Simulation summary

Formula & Symmetry & Theory & Result \\
\hline
orthorhombic MoTaB & Cmcm & r2SCAN meta-GGA & states at Fermi level with spin-orbit coupling 0.30 per eV per atom \\
monoclinic PtRh$_6$Mo$_3$ & P2$_1$/m & r2SCAN meta-GGA & calculated band gap 0.00 eV \\
monoclinic Sr$_3$Tl$_2$I$_8$ & C2/m & r2SCAN shifted to the HSE06 gap with spin–orbit coupling & onset of direct absorption at 1 per μm 3.83 eV; calculated onset above band gap 0.04 eV; onset of direct absorption at 10 per μm 4.03 eV; direct absorption at 589 nm 0.00 per μm; efficiency of an ideal solar cell 0.5 μm thick by direct absorption 0.2 % \\
tetragonal Ca$_3$Fr$_4$H$_{10}$ & I4/mmm & r2SCAN meta-GGA & nearest neighbours (Ca–H) 2.28 Å; nearest neighbours (Fr–H) 3.26 Å \\
Hf3Ni12Zn & P4/mmm & r2SCAN meta-GGA & magnetisation 0.067 T; spin polarisation at Fermi level -60 % \\
orthorhombic NpO$_5$P & Pnma & r2SCAN meta-GGA & calculated band gap 1.18 eV \\
RaAl2Si2O8 & P-3 & r2SCAN meta-GGA & mean electron mass 0.48 electron masses \\
orthorhombic Ru$_6$ZrYB$_4$ & Pmmm & r2SCAN meta-GGA & nearest neighbours (Ru–B) 2.16 Å; nearest neighbours (Y–Y) 3.00 Å; nearest neighbours (Zr–Zr) 3.00 Å \\
trigonal Cu$_2$GdLiAs$_2$ & P$\bar{3}$m1 & r2SCAN meta-GGA & magnetisation 0.82 T; spin polarisation at Fermi level 81 % \\
cubic Zn$_6$Nb$_6$N & Fd$\bar{3}$m & r2SCAN meta-GGA & field gradient Vzz (Nb) 2.13 ×10²¹ V/m²; field gradient's asymmetry (Nb) 0.23; quadrupole coupling size (Nb) 16.5 MHz; highest NQR line (Nb) 2.74 MHz; field gradient Vzz (N) 0.00 ×10²¹ V/m² \\
CH4LaNaO7P2 & P21/c & r2SCAN+rVV10 & nearest neighbours (H–O) 0.97 Å; nearest neighbours (H–C) 1.09 Å; nearest neighbours (P–O) 1.52 Å; nearest neighbours (Na–O) 2.30 Å; nearest neighbours (La–O) 2.33 Å \\
orthorhombic VPdTe$_2$ & Pmna & r2SCAN+rVV10 & electrons per atom (filled shells, Pd 4d) 9.3; band centre from the Fermi level (filled shells, Pd 4d) -3.69 eV; electrons per atom (filled shells, V 3d) 3.8; band centre from the Fermi level (filled shells, V 3d) -1.62 eV; electrons per atom (filled shells, Te 5s) 1.8; band centre from the Fermi level (filled shells, Te 5s) -11.56 eV \\
rhombohedral Li$_3$CmSe$_3$ & R$\bar{3}$ & r2SCAN meta-GGA & net moment 0.00 μB per formula unit \\
monoclinic magnesium fluoroborate (Mg(BF$_4$)$_2$) & C2/c & r2SCAN with spin–orbit coupling & valence spin splitting 0.00 meV; valence spin splitting coefficient α 0.00 eV Å; conduction spin splitting 0.00 meV; conduction spin splitting coefficient α 0.00 eV Å \\
tetragonal Sn$_3$AgPd$_4$Ba$_2$ & P$\bar{4}$m2 & r2SCAN meta-GGA & plasma frequency 4.15 eV; rms Fermi velocity 5.45 ×10⁵ m/s; resistivity times mean free path 16.1 ×10⁻¹⁶ Ω m²; lowest plasma frequency 2.80 eV; highest plasma frequency 4.68 eV; resistivity times mean free path along best axis 12.6 ×10⁻¹⁶ Ω m² \\
cubic BiPtDy & F$\bar{4}$3m & r2SCAN meta-GGA & electrons per atom (filled shells, Bi 6p) 3.5; band centre from the Fermi level (filled shells, Bi 6p) -3.43 eV \\